Simulation summary

At the transition-state theory on RPBE//r2SCAN+rVV10 level, the etch step (*O)3Si(OH) + HCl(g) → (*O)2SiCl(OH) + *OH (HCl breaking the Si-O back bond) on a-SiO$_{2}$, surface OH number density = 4.1 per nm² (initial d(Si–O) = 1.59, 1.61, 1.64, 1.65 Å at one Si site, 1.45 nm² supercell) (remark: r2SCAN+rVV10 missed its lab check on barriers; one patch of a glass that a learned potential made; one site of one small amorphous model; the surface is metastable, as it has a lower form) shows a log10 of the gas-surface reaction rate per open site in s⁻¹ at 1 Torr and 25 °C, gas phase as the initial state of -19.7, a log10 of the gas-surface reaction rate per open site in s⁻¹ at 1 Torr and 250 °C, gas phase as the initial state of -10.4, a log10 of the gas-surface reaction rate per open site in s⁻¹ at 1 Torr and 600 °C, gas phase as the initial state of -5.4 and a log10 of the kinetic constant in s⁻¹ for the adsorbed molecule passing over the barrier at 25 °C of -12.0. According to RPBE on r2SCAN geometries, substitutional sodium on an tantalum site in a-Ta$_{75}$Si$_{25}$ (averaged over the different sites) (remark: not checked against measurements; a learned potential made the glass; only 1 site gave a value; sites were chosen for an easy hop of the host's atom) has a dopant–vacancy pair binding energy, adjacent Ta vacancy, positive if attractive of 0.48 eV, a vacancy exchange barrier with a neighboring Ta vacancy of 0.12 eV and an E$_{a}$(vacancy hop) − E$_{a}$(Ta self-hop), from barrier difference minus vacancy binding of -1.14 eV. According to GGA-PBEsol, wurtzite GaN with Sc on 25% of the cation sites ((0001) film at -2% biaxial strain, one quasi-random Ga36Sc12N48 cell, single domain) (remark: not checked against measurements) has an e33 piezoelectric coefficient of 0.92 C m⁻², an e31 piezoelectric coefficient of -0.62 C m⁻², an e15 piezoelectric coefficient of -0.39 C m⁻² and an effective e$_{31}$ of a clamped film of -1.00 C m⁻². According to ωB97M-V/SMD//B3LYP-D4, Hf–O bond cleavage in Hf(OH)$_{3}$-OHf(OH)$_{3}$ (HfO$_{2}$ cluster model) by HO$_{2}$⁻ in aqueous solution with the anion's O–O bond left intact (explicit solvation by 3 further H2O, 1 mol dm⁻³ etchant, mechanism in which the metal first coordinates the new ligand) (remark: this method missed its lab check; includes the metal's uptake of water; the metal may hold too few waters; forms with a further bridge, which can be much lower, were left out) has a Gibbs free energy of association of the separated reactants into the reactant complex at 25 °C of -114.4 kJ/mol, a relative Gibbs energy of intermediate 1 (bond intact, new group other than H2O on the metal center, 25 °C, separated reactants = 0) of -148.7 kJ/mol, a relative Gibbs energy ΔG of INT2 (bond uncleaved, incoming non-water group bound to the metal, 25 °C, separated reactants as zero) of -150.2 kJ/mol, a G$_{rel}$ of the 3rd TS (Hf-O bond-breaking step, T = 25 °C, zero at isolated reactants) of -90.0 kJ/mol and a relative free energy of the product complex (PC) at 25 °C, with the sum of the isolated reactants set to zero of -100.9 kJ/mol. At the r²SCAN level, an O atom (bonded to 3 Ga; 3.04 Å from the defect) at an O vacancy holding one H (charge -1; as H on metal; the missing O was bonded to 2 In and 1 Ga; nearest metals In at 1.6 Å, In at 2.0 Å, In at 2.9 Å, In at 3.5 Å and Ga at 3.5 Å) in amorphous InGaZnO4 of low density (5.24 g/cm³) (remark: such values missed their lab check; a learned potential made the glass; metals trap two of the electrons, and in HSE06 such forms are almost never as stable as charge +1) shows a ¹⁷O quadrupole coupling constant (C_Q) of 5.69 MHz and an EFG asymmetry parameter η of 0.30. According to PBE0-D3(BJ)//ωB97X-D3(BJ), the reaction NbFCl(g) + e⁻ → NbF⁻(g) + Cl(g) (remark: not checked against measurements; a ground state's spin is unsure) has a 0 K thermochemical limit for the reaction of 4.32 eV. At the HSE06 level, $\mathrm{V_{Si}}$–$\mathrm{B_{Si}}$ in zincblende Si$_{0.5}$Ge$_{0.5}$ (ordered alloy, lowest-energy configuration for each charge state) (remark: the spin is unsure; not checked against measurements) shows a (0/−) thermodynamic transition level above the valence band edge of 0.40 eV, a pressure coefficient of ε(0/-1) − E$_{V}$ of -6 meV/GPa and a d(E$_{C}$ − E$_{T}$)/dp, 0/-1 level of -12 meV/GPa. At the r²SCAN level, vacancy-compensated antipolar Pbca-ZrO$_{2}$ (12.5 cation% La, 6.25 cation% Si, 3.12% of O sites vacant) (fully relaxed Zr$_{26}$La$_{4}$Si$_{2}$O$_{62}$ supercell, one special quasi-random structure) (remark: not checked against measurements) shows a min(a$_{pc}$, b$_{pc}$, c$_{pc}$) of 5.114 Å, a median of the three pseudocubic lattice parameters of 5.176 Å and a longest cell edge in the pseudocubic setting of 5.322 Å. According to HSE06 ΔSCF on r2SCAN geometries, a Zn atom (neighbours O at 2.04, 2.06, 2.06, 2.15 and 2.17 Å; nearest metal Zn at 2.66 Å) in amorphous In-Zn oxide (In:Zn = 1:3) (defect-free, quenched sample 3) (remark: not checked against measurements; a learned potential made the glass) has a Zn 2p BE shift vs. mean Zn BE of the defect-free film of 0.22 eV. According to r2SCAN+rVV10, a loss peak (mostly the scissor of NH2 bonded to Si) in the infrared difference spectrum (after less before, reacting groups only, field normal to the surface, 20 cm-1 line width) of the step N-H* + HfCp(NMe2)3 → N-Hf(C5H5)(NMe2)2* + HNMe2 on (0001)-oriented β-Si$_{3}$N$_{4}$ with 6.0 NH$_{2}$ and 6.0 NH surface species per nm² (lateral cell size 1.5 nm²) (remark: such values missed their lab check in r2SCAN+rVV10; the product may have lower forms) has a harmonic wavenumber of 1532 cm⁻¹. According to GGA-PBEsol, vacancy-mediated Al diffusion on the Ni sublattice in B31 NiSi (path: the lowest for long-range travel along one line) (remark: a rival form or path lies close; not checked against measurements) has a migration volume ΔV$_{m}$ = ∂E$_{m}$/∂P of 6.7 Å³, a dE_m/dε for in-plane biaxial strain, (001) plane (ε > 0 in tension) of -163 meV/% and a strain coefficient of the migration energy under uniaxial tension along [100] of -99 meV/%. At the r²SCAN level, Ni substituting for Al at the Σ3 (112)[1-10] symmetric tilt grain boundary in CsCl-type RuAl (1.15 solute atoms per nm²) (remark: a lower, rearranged form isn't counted) shows a minimum Ni-Al distance of 2.52 Å, a minimum Ni-Ru distance of 2.53 Å, a net Bader charge of the Ni solute atom of -0.17 e and a change in grain boundary normal expansion with respect to the clean boundary of -0.03 Å. At the rev-vdW-DF2 level, an adlayer of CH3CH(CH3)O on Si/Ti-terminated Ti5Si3(0001) (1.44 nm² cell) (remark: the surface itself rearranges; a forced packing, past saturation; the program warned about an electronic state) shows a work function Φ at 6.3 nm⁻² of 3.10 eV and a mean Bader partial charge summed over each adsorbate, at 6.3 adsorbates per square nanometer of -0.61 e. At the LDA on r2SCAN+rVV10 geometries level, a shorted capacitor of polar (Pca21) Hf0.5Zr0.5O2 (111) between Rh(111) electrodes (6 cation planes thick, ordered alloy, fcc Rh strained to fit the film, abrupt single-domain model, polarization counted from cubic fluorite) (remark: not checked against measurements) shows an out-of-plane internal field E$_{int}$ in the film (positive if parallel to the polarization) of 0.6 MV/cm. According to ωB97X-D3(BJ), gaseous Rh(MeCp)(CO) (name: carbonyl(methylcyclopentadienyl)rhodium) (remark: a ground state's spin is unsure) has a min. Rh-C distance (centre to ligand) of 1.847 Å, a maximum Rh–C distance (central atom to ligand) of 2.301 Å and a C-Rh-MeCp angle of 136 degrees. According to r2SCAN + Boltzmann transport with a constant mean free path, orthorhombic Zn$_{2}$Ca in Imma (structure optimized with r2SCAN, axes chosen so that c > b > a) (remark: this method missed its lab check; the mean Hall coefficient's sign depends on the scattering that is assumed; the bands' parts of the mean Hall coefficient nearly cancel, so unequal scattering could change even its sign) has a normal Hall coefficient at 295 K (low field along a, negative for n-type conduction) of -1.64 ×10⁻¹⁰ m³/C, an ordinary Hall coefficient R$_{0}$ at 295 K in a weak field parallel to b (negative for electron-like carriers) of -1.01 ×10⁻¹⁰ m³/C, a low-field ordinary R$_{H}$ (295 K, H ∥ c) of 2.12 ×10⁻¹⁰ m³/C and an ordinary R$_{H}$ at 295 K (low-field limit, directional average, negative if electron-like) of -0.178 ×10⁻¹⁰ m³/C.